| Formula | Symmetry | Case | Functional | Remark | Result |
|---|---|---|---|---|---|
| TaV2N | C2/m | (010) surface, 8.7 Å film | r²SCAN | - | work function 4.4 eV |
| BaUTe4 | C2/m | (100) surface, 6.1 Å film | r²SCAN | - | N(E) within ~0.2 eV of EF 0.303 states/eV per atom; degree of spin polarisation around EF 65.09 %; largest atomic spin magnetic moment 2.423 μB |
| RaSr2F6 | I4/mmm | - | r²SCAN | doubtful | direction-averaged hole mass mh (harmonic mean) 3.408 m₀ |
| SrScPt2Zn | I-4m2 | neutral O interstitial, 25-atom cell, from the pure elements | optB88-vdW | doubtful: it includes the strain energy of another functional's geometry | energy of formation -3.4 eV |
| MgMn5Se6 | P-62m | - | LDA | - | N(E) within ~0.4 eV of EF 0.591 states/eV per atom; degree of spin polarisation around EF -31.71 %; largest atomic spin magnetic moment 4.215 μB |
| Tl2ReCl2Br4 | C2/m | (110) surface, 11.5 Å film | HISS | not the ground state | net magnetic moment μ 0.3 μB/atom |
| lacunar spinel V4AlS8 | F-43m | Se atom occupying a S lattice site (4-fold site), 1 in 16 | BLYP | - | N(E) within ~0.4 eV of EF 0.389 states/eV per atom; degree of spin polarisation around EF -28.38 %; net μ_spin per cell 10 μB; largest atomic spin magnetic moment 1.286 μB |
| Ta6WMo5 | Immm | - | r2SCAN+SOC | doubtful: it includes the strain energy of another functional's geometry | formation energy -0.2 eV per atom |
| Al2MnWO8 | Cmmm | Cd substituting for Al, 1 in 4 | HISS | - | computed largest eigenvalue gap in the neighborhood of the Fermi level 1.180 eV; computed energy gap between occupied and unoccupied states 0.700 eV; net μ_spin per cell 5 μB; largest atomic spin magnetic moment 2.771 μB |
| Hf2GeSb | P63/mmc | Sn substituting for Ge, 1 in 8 | HISS | - | N(E) within ~0.4 eV of EF 0.362 states/eV per atom |
| Y2BiO2 | I4/mmm | C atom occupying an O lattice site, 1 in 10 | LDA | doubtful: it includes the strain energy of another functional's geometry | substitution energy E_sub 9.5 eV |
| Ti4In2C | I4_1/amd | (001) surface, 19.1 Å film | HSE12s | - | N(E) within ~0.2 eV of EF 0.733 states/eV per atom |
| VNiGa | I4mm | - | PBEsol | - | N(E) within ~0.2 eV of EF 0.690 states/eV per atom; ⟨vF⟩ 2.812 10⁵ m/s; modulus of rigidity (Hill average) 80.80 GPa; E_Hill 212.0 GPa; c11 267.8 GPa; c12 128.0 GPa |
| VCr | - | (010)-cut slab, about 10 Å thick ({110} on the underlying cubic axes), with Fe for the outermost Cr | TM | - | computed energy band gap 0.0 eV |
| V2MoCr | Fm-3m | (110) surface, 6.3 Å film | MS0 | - | N(E) within ~0.2 eV of EF 1.242 states/eV per atom |
| Ag2HgSnS2Te2 | C2 | Bi atom occupying a S lattice site, 1 in 8 | HSE06 | - | computed energy gap between occupied and unoccupied states 0.000 eV |